DFT results

Task: estimate the hybrid DFT (HSE06) result for a neutral La interstitial in LaPdBi2 (C2/m) (32-atom cell).
Answer: density of states within about 0.4 eV of the Fermi level 0.391 states/eV per atom

Q: What does DFT-PBEsol give for monoclinic Pd₅Pt (C2/m)?
A: The bulk modulus is 219 GPa.

Task: estimate the DFT (r2SCAN) result for the (100) surface of Li2SrGeS4 (I-42m) (13.0 Å film).
Answer: electron affinity 4.04 eV

Task: estimate the DFT (r2SCAN) result for monoclinic Al₄S₃SeTe₂ (Cm).
Answer: hole mass (harmonic mean over directions) 1.728 m_e, shear modulus (Hill average) 22.09 GPa, Young's modulus (Hill average) 53.36 GPa, energy of mixing from Al2Se2Te and Al2S2Te in the I41md structure 1.290 meV/atom, Poisson's ratio (Hill average) 0.208 and longitudinal speed of sound in a polycrystal 4.210 km/s